DFT results

HISS+SOC gives As1 Li1 Sr1 (P4/nmm) (lattice parameters set to LiSrP values) a min. optical phonon freq. at Γ (imag. as negative) of 99.50 cm⁻¹.
DFT (PBEsol) predicts that Be1 Cd1 S1 Se1 (Pmn21) (ε_biax = +2.4% in the (001) plane) has a min. optical phonon freq. at Γ (imag. as negative) of 47.81 cm⁻¹, a ⟨ε∞⟩ of 6.336 and a directionally averaged long-wavelength refractive index of 2.517.